Simulation summary

Compound; Symmetry; System; Method; Remark; Result
Ni; -; neutral vacancy, 27-atom supercell; DFT-PBE; -; "electronic DOS in a window of about ±0.4 eV centered on the Fermi energy 1.554 states/eV per atom; spin polarization near the Fermi level -69.77 %; net spin magnetization integrated over the cell 16.68 μB; maximum site-projected spin moment 0.715 μB"
Hf₃NbN₄; Pm3̄m, No. 221; -; LAK; -; electronic DOS in a window of about ±0.4 eV centered on the Fermi energy 0.383 states/eV per atom
Sn₄P₃; R3̄m, No. 166; arsenic substituting for phosphorus (site 1 of 2), on 1 of 12 sublattice sites; DFT-PBE; doubtful; electronic DOS in a window of about ±0.4 eV centered on the Fermi energy 0.314 states/eV per atom
Nb2C; P-3m1; B substituting for C, 1 in 9; DFT-PBE; -; electronic DOS in a window of about ±0.4 eV centered on the Fermi energy 0.536 states/eV per atom
SrGa2H2; P-3m1; Ta substituting for Sr, 1 in 8; DFT-PBE; -; electronic DOS in a window of about ±0.4 eV centered on the Fermi energy 0.169 states/eV per atom
TaWSe₄; P6̄m2, No. 187; -; DFT-PBEsol; -; electronic DOS in a window of about ±0.4 eV centered on the Fermi energy 0.362 states/eV per atom
Hf₃CN₂; C2/c, No. 15; oxygen substituting for nitrogen (site 1 of 2), on 1 of 12 sublattice sites; r²SCAN+D3(BJ)-ATM; -; electronic DOS in a window of about ±0.4 eV centered on the Fermi energy 0.224 states/eV per atom
rutile IrO₂; -; -; DFT-PBEsol; -; electronic DOS in a window of about ±0.4 eV centered on the Fermi energy 0.471 states/eV per atom
TaMo₃S₈; Pmm2, No. 25; -; PBE+D3(BJ); -; electronic DOS in a window of about ±0.4 eV centered on the Fermi energy 0.231 states/eV per atom
Ni₂AsSb; P6̄m2, No. 187; neutral antisite arsenic on the nickel sublattice, 32-atom supercell; DFT-PBE; -; electronic DOS in a window of about ±0.4 eV centered on the Fermi energy 0.561 states/eV per atom
HfNbCN; P4/mmm, No. 123; ε_biaxial = +1.5%, strain plane (001) in the ordered-cell basis; DFT-PBE; -; electronic DOS in a window of about ±0.4 eV centered on the Fermi energy 0.352 states/eV per atom
MgAl₃; Cmmm, No. 65; -; LAK; doubtful; electronic DOS in a window of about ±0.4 eV centered on the Fermi energy 0.321 states/eV per atom
MoP; P3m1; -; PW91; -; electronic DOS in a window of about ±0.4 eV centered on the Fermi energy 0.405 states/eV per atom
MAX-phase Cr₂CGe; -; neutral oxygen interstitial defect, 32-atom supercell; DFT-PBEsol; -; "electronic DOS in a window of about ±0.4 eV centered on the Fermi energy 0.893 states/eV per atom; net spin magnetization integrated over the cell 0.055 μB; maximum site-projected spin moment 0.676 μB"
TiTaO₄; I4₁md, No. 109; -; DFT-r2SCAN; -; "electronic DOS in a window of about ±0.4 eV centered on the Fermi energy 0.205 states/eV per atom; spin polarization near the Fermi level 78.93 %; maximum site-projected spin moment 0.627 μB"
Fe₅Co₂PtNi₂; P4mm, No. 99; gold substituting for iron (next to 4 Co, 4 Fe and 4 Ni), doped with 10% gold; DFT-PBEsol; -; "electronic DOS in a window of about ±0.4 eV centered on the Fermi energy 0.930 states/eV per atom; spin polarization near the Fermi level -50.48 %; net spin magnetization integrated over the cell 33.83 μB; maximum site-projected spin moment 2.851 μB"
MoSi3C4; P3m1; neutral Mo vacancy, 32-atom cell; DFT-PBEsol; doubtful: the average over energy may be far from the value at the Fermi level itself, and can even change the other way; electronic DOS in a window of about ±0.4 eV centered on the Fermi energy 0.204 states/eV per atom
HfTa2ZrSi4; Pmm2; under +2% of biaxial strain in the (001) plane ({10-10} on the underlying hexagonal axes); rSCAN; -; electronic DOS in a window of about ±0.4 eV centered on the Fermi energy 0.404 states/eV per atom
Si2CGe; P3m1; P substituting for C, 1 in 9; rVV10; -; electronic DOS in a window of about ±0.4 eV centered on the Fermi energy 0.234 states/eV per atom
YbC6; P63/mmc; -; DFT-PBEsol; doubtful; electronic DOS in a window of about ±0.4 eV centered on the Fermi energy 0.335 states/eV per atom
D023 ZrAl₃; I4/mmm, No. 139; neutral antisite zirconium on the aluminum sublattice (site 1 of 3), 40-atom supercell; rev-vdW-DF2; -; electronic DOS in a window of about ±0.4 eV centered on the Fermi energy 0.365 states/eV per atom
SnSiTe; P4/nmm, No. 129; selenium substituting for tellurium, on 1 of 8 sublattice sites; r²SCAN+rVV10; -; electronic DOS in a window of about ±0.4 eV centered on the Fermi energy 0.363 states/eV per atom
RuCoNi; P3m1, No. 156; -; PW91; -; "electronic DOS in a window of about ±0.4 eV centered on the Fermi energy 1.496 states/eV per atom; spin polarization near the Fermi level -18.58 %; maximum site-projected spin moment 1.519 μB"
SnGe₄C; P3m1, No. 156; -; DFT-PBE; -; electronic DOS in a window of about ±0.4 eV centered on the Fermi energy 0.201 states/eV per atom
Nb₃Sb; P4₂/mmc, No. 131; ε_biaxial = -1.6%, strain plane (001); DFT (LDA); doubtful; electronic DOS in a window of about ±0.4 eV centered on the Fermi energy 0.566 states/eV per atom
CdMg₄SeTe₄; R3̄m, No. 166; -; DFT-PBEsol; -; electronic DOS in a window of about ±0.4 eV centered on the Fermi energy 0.136 states/eV per atom
Hf2Zr3TaN6; P3m1; Nb substituting for Hf (site 2 of 2), 25% Nb; DFT-PBEsol; -; electronic DOS in a window of about ±0.4 eV centered on the Fermi energy 0.326 states/eV per atom
TiVP2Te6; C2; Se substituting for P, 16.7% Se; rVV10; -; "electronic DOS in a window of about ±0.4 eV centered on the Fermi energy 0.598 states/eV per atom; spin polarization near the Fermi level 23.38 %; net spin magnetization integrated over the cell 5.457 μB; maximum site-projected spin moment 1.867 μB"
Ge₃Si₂C; Cm, No. 8; neutral silicon-site vacancy (next to 1 C), 36-atom supercell; GFN1-xTB (tight binding); -; electronic DOS in a window of about ±0.4 eV centered on the Fermi energy 0.216 states/eV per atom
ZrCuSi₂; P4/nmm, No. 129; -; DFT-PBE; doubtful; electronic DOS in a window of about ±0.4 eV centered on the Fermi energy 0.350 states/eV per atom
HfZrS₂Te₂; Pm, No. 6; neutral antisite zirconium on the hafnium sublattice (site 2 of 2), 24-atom supercell; PBE+D3(BJ); -; electronic DOS in a window of about ±0.4 eV centered on the Fermi energy 0.217 states/eV per atom
CrCS; Pmn2₁, No. 31; -; DFT-PBEsol; -; electronic DOS in a window of about ±0.4 eV centered on the Fermi energy 0.633 states/eV per atom